Simulation summary

SiCl₂* dissociation to SiCl* + Cl* at the (111) surface of copper was studied in optB88-vdW//rev-vdW-DF2 (remark: not checked against measurements), where its ΔEr (each adsorbed species calculated separately) equals -0.01 eV. acetic acid adsorbed on Si(100)-(2×1), with one Cl on each dimer atom (coverage 0.85 per nm², intact) was studied in r²SCAN+rVV10, where its Q_Bader(adsorbate), net equals 0.00 e and its ΔE_vac on adsorption equals -0.53 eV. beta1-trinickel silicide was studied in r²SCAN + spin-orbit coupling (remark: not checked against measurements), where its Sharvin conductance per unit area through the (001) plane equals 0.278 ×10¹⁵ S/m², its Sharvin conductance per unit area through the (110) plane equals 0.312 ×10¹⁵ S/m², its Sharvin conductance per unit area through the (111) plane equals 0.315 ×10¹⁵ S/m² and its ballistic conductance per area, mean over all planes equals 0.306 ×10¹⁵ S/m². Within r²SCAN-D4//ωB97X-D3(BJ), the vapor-phase elimination of atomic N from CH₂FCN to give CH₂FC (parent molecule: fluoroacetonitrile) (remark: not checked against measurements) is found to have a dissociation energy at 0 K of 8.73 eV. The reaction [C2F3O2]* + Hf(NMe2)4 → NMe2* + [C2F3O2]Hf(NMe2)3* (Hf(NMe2)4 = tetrakis(dimethylamido)hafnium) at a full inhibitor layer of CF3COOH (bound by CF3COOH + OH* → C2O2F3* + H2O; 4.2 per nm²), less one molecule per cell, on a-HfO₂ (6.7 OH/nm²) (at a gas pressure of 10 Pa, in a 1.19 nm² simulation cell) was studied in transition-state theory on optB88-vdW//r²SCAN+rVV10 (remark: not checked against measurements; from a constrained structure, not a true saddle; in the adsorbed product the ligand only bridges to the surface; one patch of a glass that a learned potential made; the constraint may raise the top; the product can fall back, so it assumes a further step that takes 1 s; with estimated vibrations), where its log₁₀ of the net reaction rate per surface site (s⁻¹) at 150 °C, side reactions ignored equals -13.1, its log₁₀ of the net reaction rate per surface site (s⁻¹) at 250 °C, side reactions ignored equals -14.5 and its log₁₀ of the net reaction rate per surface site (s⁻¹) at 350 °C, side reactions ignored equals -15.5. Within HSE06-D3(BJ)//r²SCAN+rVV10, the reaction B(C2H5)3(g) → B(C2H5)2* + C2H5* (dissociative adsorption; B(C2H5)2 goes to the N atom and C2H5 to the Ga atom) at two bonded surface atoms (bare Ga and bare N) on bare GaN(101̄0) (in-plane supercell area 1.32 nm²) (remark: not checked against measurements) is found to have an E_ads before reaction (negative = bound) of -1.78 eV and an energy of reaction, from isolated reactants to product of -2.90 eV. Within r²SCAN-D4//ωB97X-D3(BJ), the NbCl₄ + Cl⁺ + 2e⁻ channel in the electron ionization of gas-phase NbCl₅ (remark: not checked against measurements) is found to have a thermochemical threshold Eth(0 K) of 16.14 eV. Within r²SCAN+rVV10, the P21/c monoclinic phase of ZrO₂ with Zn dopants at 3.12% of cation sites and charge-neutralizing O vacancies at 1.56% of sites (polar-phase (001) in-plane lattice, ε∥ = -2%, this phase in its lowest-energy epitaxial orientation, single quasirandom Zr₃₁ZnO₆₃ supercell) is found to have a cell volume normalized per cation site of 33.98 Å3 and a mean in-plane stress (tensile positive) of -9.2 GPa. wurtzite GaN with 25% B on the cation sublattice (σ = 0, monodomain, single SQS configuration, Ga₃₆B₁₂N₄₈) was studied in LDA (remark: not checked against measurements), where its piezoelectric coefficient e33 equals 0.07 C m⁻², its piezoelectric coefficient e31 equals -0.46 C m⁻², its piezoelectric coefficient e15 equals -0.24 C m⁻² and its effective piezoelectric stress coefficient e31,f of a clamped film equals -0.48 C m⁻². Within PBE0-D3(BJ) on r²SCAN+rVV10 geometries, one HF molecule in borophosphosilicate glass with three B and two P to 14 Si (modelled as Si28B6P4O75) (at one cell's bottleneck, in a ring of 6 Si, 1 B and 7 O atoms, centred 1.99 Å from the nearest atom of the undisturbed glass, closest contact H to O 1.60 Å) (remark: not checked against measurements; the glass is a bond-switching model; for the intact gas, which may also react with the glass) is found to have an activation energy for permeation, from the gas phase to the top of the easiest path through the glass of 0.40 eV and an ETS − E_min for diffusion (TS: highest point of the easiest path through the glass, min: lowest-energy site) of 0.79 eV. Within r²SCAN+rVV10//rev-vdW-DF2, SiCl₃CH₂CHCH₂(ads) → CH₂CHCH₂(ads) + SiCl₃(ads) on CoSi₂(111) with Si termination (remark: the same calculation in rev-vdW-DF2 missed its lab check) is found to have an activation energy (Ea) relative to the adsorbed reactant state of 1.62 eV and an ETS relative to the gas-phase reactant of 0.75 eV. the surface reaction MoNBr(ads) → MoBr(ads) + N(ads) on the Mo/N termination of β-Mo₂N(001) was studied in r²SCAN+rVV10//rev-vdW-DF2 (remark: the same calculation in rev-vdW-DF2 missed its lab check; the surface itself rearranges), where its activation energy (Ea) relative to the adsorbed reactant state equals 0.84 eV. RuAl (space group Pm-3m) (in tension along [221], other stresses relaxed) was studied in r2SCAN (remark: run without spin, though a magnetic state lies lower at the highest stress), where its stored elastic energy at 1% elongation equals 1.3 meV per atom, its stored elastic energy at 2.5% elongation equals 7.7 meV per atom, its stored elastic energy at 5% elongation equals 28.8 meV per atom, its stored elastic energy at 7.5% elongation equals 60.6 meV per atom, its stored elastic energy at 10% elongation equals 100.4 meV per atom and its stored elastic energy at 12.5% elongation equals 145.9 meV per atom. Within transition-state theory on r²SCAN+rVV10, the reaction Ru(dmbd)(CO)2* + H2 → RuH(CO)2(dmbd·H)* on β-Si3N4(0001) with 6.0 OH and 6.0 NH per nm², carrying the product of Ru(dmbd)(CO)3 → Ru(dmbd)(CO)2* + CO (1.50 nm² cell, gas at 10 Pa) (remark: not checked against measurements; a lower path may exist; the product can fall back, so it assumes a further step that takes 1 s; the saddle may be that of another motion; the slab has a lower form) is found to have a log₁₀ of the net reaction rate per surface site (s⁻¹) at 150 °C, side reactions ignored of -5.1, a log₁₀ of the net reaction rate per surface site (s⁻¹) at 250 °C, side reactions ignored of -6.0, a log₁₀ of the net reaction rate per surface site (s⁻¹) at 350 °C, side reactions ignored of -6.7 and a log₁₀ of the net reaction rate per surface site (s⁻¹) at 450 °C, side reactions ignored of -7.2. Within TASK on r²SCAN geometries, the inclusion of four hexagonally stacked layers on (111) in CdSe (space group F-43m) (both faces together, repeated every 57 Å) (remark: not checked against measurements; a shift away from the gap comes only from the repetition) is found to have a calculated bandgap narrowing of 0.004 eV, a VBM shift relative to the perfect crystal of 0.018 eV and a conduction band offset relative to the perfect crystal (positive upward) of 0.014 eV. La replacing Al in alpha-aluminum(III) oxide (charge +2, spin 1, about C1 symmetry, nucleus: O with 3 Al at 1.88 to 2.00 Å and 1 O at 2.12 Å, with the most spin, mean of 2 alike) was studied in HSE06, where its smallest-magnitude principal value of the ¹⁷O hyperfine tensor equals 16.4 MHz, its ¹⁷O HFC principal value Aii (second largest in magnitude) equals 16.5 MHz, its principal component of A(¹⁷O) with the largest absolute value equals -119 MHz and its core-polarization contribution to the ¹⁷O isotropic hyperfine coupling constant equals 38.0 MHz. ruthenium interstitial in amorphous Si₄O₅N₂ (charge q = +3, EF − E_VBM = Eg/2, mean of the per-cell minimum-energy sites) was studied in HSE06 on r²SCAN geometries (remark: not checked against measurements; a learned potential made the glass), where its formation energy with μ_Ru set to the energy of an isolated Ru atom equals 2.44 eV. Within r²SCAN on r²SCAN+rVV10 geometries, a C atom (bonded to 2 H, O and C) of intact adsorbed BuOH on (0001) face of ruthenium with 25% of its hcp hollows filled by oxygen in a 2×2 superstructure (adsorbed at a surface density of 0.99 × 10¹⁴ per cm²) is found to have an initial-state Bader charge of C (no core hole) of 0.43 e, a Bader atomic charge q(C) in the core-hole final state, hole charge counted of -0.62 e and a Bader electron gain ΔN of the adsorbate in response to core ionization (overestimates the transferred charge) of 0.33. Within r²SCAN + spin-orbit coupling + Boltzmann transport with a constant mean free path, Ba₂Mg₃Si₄ (space group C2/m, monoclinic) (after r2SCAN structural relaxation, unit cell with b < a < c) (remark: not checked against measurements) is found to have a Δρ⊥/ρ0 (orbital, averaged over three axes, Bλ = 100 T·nm) of 7.1 %, a Δρ⊥/ρ0 (orbital, averaged over three axes, Bλ = 1000 T·nm) of 200 %, a longitudinal orbital magnetoresistance Δρ/ρ at Bℓ = 100 T nm, averaged over three axes of 3.1 % and a longitudinal orbital magnetoresistance Δρ/ρ at Bℓ = 1000 T nm, averaged over three axes of 43 %. gaseous CoH2Cl (name: chlorodihydridocobalt) was studied in ωB97M-V//ωB97X-D3(BJ) (remark: a ground state's spin is unsure; a species has a lower, rearranged form), where its GS spin multiplicity equals 1. Au grain-boundary self-diffusion along the Σ9(221)[11̄0] symmetric tilt boundary of fcc Au was studied in RPBE (remark: the same calculation in r2SCAN missed its lab check), where its Au monovacancy formation energy equals 0.23 eV and its SIA formation energy of Au equals 0.70 eV. tetragonal (P42/nmc) Hf0.75Zr0.25O2 with uncompensated vacancies on 1.56% of the O sites (stress-free, one quasi-random Hf24Zr8O63 cell) was studied in LDA (remark: not checked against measurements), where its direction-averaged optical permittivity equals 5.53. Within RPBE//rev-vdW-DF2, BH₂F* dissociation to BHF* + H* at the (211) surface of rhodium (remark: further bonds break past the saddle; the top lies below the separated reactants or products) is found to have an activation energy (Ea) relative to the adsorbed reactant state of 0.03 eV and an ETS relative to the gas-phase reactant of -1.52 eV. H2 adsorbed on a full inhibitor layer of pivalic acid (bound by tBuCOOH + OH* → C5H9O2* + H2O; 0.7 per nm²) on model SiOCH: methylated a-SiO₂, 2.8 Si-CH₃ nm⁻², 1.4 OH nm⁻² (in-plane cell area 1.45 nm²) was studied in transition-state theory on optB88-vdW//r²SCAN+rVV10 (remark: r2SCAN+rVV10 missed its lab check on layers' densities and losses; one patch of a glass that a learned potential made; the slab may have a lower form), where its Arrhenius activation energy of molecular desorption at 250 °C equals 0.06 eV, its log10 of the rate coefficient for molecular desorption in s⁻¹ at 150 °C equals 11.2, its log10 of the rate coefficient for molecular desorption in s⁻¹ at 250 °C equals 11.4, its log10 of the rate coefficient for molecular desorption in s⁻¹ at 350 °C equals 11.5 and its log10 of the rate coefficient for molecular desorption in s⁻¹ at 450 °C equals 11.5.